DFT results

Q: What does PET-MAD-S 1.6 (machine-learned potential) give for ordered Hg0.5Zn0.5S (Pna2_1, no. 33) (under biaxial strain of +2% in the (001) plane) (remark: without LO-TO splitting)?
A: The highest phonon wavenumber at q = 0 (without LO–TO splitting) is 311 1/cm.

Task: estimate the PBEsol result for Be2SSe (I-42d) (at 10 GPa).
Answer: volume per atom 14.2 Å^3/atom

Task: estimate the PBEsol result for Al2Ga3In3As8 (R3m, no. 160) (remark: without LO-TO splitting).
Answer: highest phonon wavenumber at q = 0 (without LO–TO splitting) 364 1/cm

Q: What does PET-MAD-S 1.6+D3(BJ) (machine-learned potential) give for V2Ca2O7 (C2/m, no. 12)?
A: The lowest zone-center optical phonon frequency (negative if imaginary) is 117.6 1/cm, the directionally averaged lattice thermal conductivity κL at 300 K is 3.530 W/(m·K) and the directionally averaged lattice thermal conductivity at 300 K without isotope scattering is 3.537 W/(m·K).

Q: What does MACE-MPA-0 (machine-learned potential) give for Sn2PtCdO6 (Cmmm, no. 65) (+1.5% strain along the [001] axis, no transverse cell relaxation) (remark: without LO-TO splitting)?
A: The highest phonon wavenumber at q = 0 (without LO–TO splitting) is 618 1/cm.

Task: estimate the r2SCAN result for PtRh2Co (I-4m2, no. 119) (lattice parameters set to RuRh2Pt values).
Answer: total magnetic moment per atom 0.79 μB/atom

Q: What does SOGGA give for PdCu2Sn2 (P-6m2)?
A: The volume per atom is 17.5 Å^3/atom.

Q: What does PET-OMat-S+D3(BJ) (machine-learned potential) give for AlAgTe2 (R-3m, no. 166)?
A: The enthalpy of formation is -0.14 eV/atom.

Task: estimate the PBEsol+DMFT result for ZnCo2Ge2 (P-3m1, no. 164).
Answer: computed band-gap energy 0.00 eV

Task: estimate the MACE-MPA-0 (machine-learned potential) result for PtNiCuAl3 (P3m1) (-2.4% uniaxial strain along [1-100]).
Answer: volume per atom 13.2 Å^3/atom

Q: What does r2SCAN give for Rb2LiIrI6 (P-3m1)?
A: The volume per atom is 39.4 Å^3/atom.

Task: estimate the SCAN result for RbNaAg2Se2 (P-3m1).
Answer: computed direct band gap 0.339 eV